Computed values

IrTiHf2O8, (010) slab, about 10 Å thick ({110} on the underlying tetragonal axes), with Se for the outermost O / DFT-PBEsol / work function φ: 5.31 eV
Sn3Pd12W in P4/mmm, platinum dopant on a palladium site (Pt_Pd) (site 3 of 5), 8.33% Pt / BEEF-vdW / mean density of states in a window of roughly ±0.4 eV centred on EF: 0.521 states/eV per atom
AlHgSCl (11-20) surface in P3m1, 5.4 Å film / GW (G0W0 from r2SCAN) / computed direct gap Eg,dir: 5.895 eV
Ti5C4N in R-3m, O substituting for N, 1 in 4 / DFT-r2SCAN / lattice parameter a: 3.052 Å / lattice parameter c: 37.29 Å / mean distance between the dopant and its 6 nearest neighbours: 2.212 Å / relative change in volume per atom: 0.218 %
Sn4Pb2TeSSe4 in Cmmm / DFT-PBEsol / volume per atom: 27.6 Å^3/atom
Pb5S3Se2 in C2/m, nitrogen dopant on a sulfur site (N_S) (site 1 of 2), 1 in 9 / PET-OMat-S (machine-learned potential) / substitution energy: 3.23 eV
Au2U (10-10) surface in P6/mmm, 8.3 Å film / DFT-PBEsol (remark: not the ground state) / mean density of states in a window of roughly ±0.2 eV centred on EF: 1.985 states/eV per atom / spin polarisation in the vicinity of the Fermi level: 67.64 % / highest spin moment of any atom: 2.541 μ_B
Al3Ga3N4As2 in P3m1, neutral arsenic-site vacancy (V_As) (next to 3 Al and 1 Ga), 36-atom cell / DFT-HSE06 / mean density of states in a window of roughly ±0.4 eV centred on EF: 0.088 states/eV per atom
Cr2ScTe4 (001) surface in C2/m, 6.1 Å film / PBEsol+DMFT / maximum long-time d-shell magnetic moment in the paramagnetic phase: 1.807 μ_B / largest instantaneous d-shell magnetic moment: 2.640 μ_B
AlIn2AsSb2 (100) surface in I-4m2, 8.8 Å film / DFT-HSE06 / electron affinity (EA): 3.72 eV
V3Ti3C5N in P4/mmm, neutral carbon-site vacancy (v_C) (site 1 of 3), 48-atom cell, from the pure elements / DFT-r2SCAN (remark: doubtful) / formation enthalpy: 0.36 eV
NbSnS2Se2 in P-3m1, Sb substituting for Sn, 1 in 4 / optB88-vdW / mean density of states in a window of roughly ±0.4 eV centred on EF: 0.390 states/eV per atom
PbSnLiCl5 in P1 / DFT (LDA) (remark: doubtful: it includes the strain energy of another functional's geometry) / ΔE_mix vs. P1 LiSn2Cl5 and P1 LiPb2Cl5: 3.006 meV/atom
CuSr2O3 in Immm / optPBE-vdW / mean density of states in a window of roughly ±0.4 eV centred on EF: 0.130 states/eV per atom
Sn3Pd4ScBa2 in P-4m2, neutral tin-site vacancy (V_Sn) (4-fold site), 30-atom cell, from the pure elements / DFT-r2SCAN / formation enthalpy: 3.11 eV
CuBa2P2O8, (001) slab, about 13 Å thick, with S for the outermost O / DFT-PBEsol / magnetization M: 0.08 μ_B/atom
Ag3As2O8 in P-1 / r2SCAN+D3(BJ)-ATM / mean density of states in a window of roughly ±0.4 eV centred on EF: 0.317 states/eV per atom
Bi2Te in P-3m1, Sn substituting for Bi (site 2 of 3), 1 in 24 / MACE-MPA-0+D3(BJ) (machine-learned potential) / substitution energy: -0.26 eV
HfZr3N4 in P4/mmm, (110) surface, 6.8 Å film / DFT-PBEsol / mean density of states in a window of roughly ±0.2 eV centred on EF: 0.340 states/eV per atom
majindeite (Mo3Mg2O8), silicon dopant on a magnesium site (Si_Mg) (4-fold site), 1 in 4 / DFT-PBEsol (remark: doubtful: this method may have relaxed the cell to another structure than the given one) / substitution energy: 0.97 eV
LaAgGeTe3 in P21/m, Sb substituting for Te (next to 3 Ge and 2 La), 1 in 12 / DFT-PBEsol (remark: doubtful) / total spin magnetic moment of the cell: 0.473 μ_B / highest spin moment of any atom: 0.088 μ_B
1T-NbTe2 in P-3m1, Bi substituting for Te, 12.5% Bi / r2SCAN+D3(BJ) / mean density of states in a window of roughly ±0.4 eV centred on EF: 0.616 states/eV per atom
HfZrV4 in F-43m, W substituting for Hf, 1 in 4 / DFT-PBEsol / substitution energy: -0.13 eV
MgCd4Se2Te3 in R3m / DFT-PBEsol / hole eff. mass (directional harmonic avg.): 0.193 m₀ / arithmetic mean of the Voigt and Reuss shear moduli: 13.81 GPa / modulus of elasticity (Hill average): 37.46 GPa / elastic stiffness c11: 66.13 GPa / elastic stiffness c12: 33.81 GPa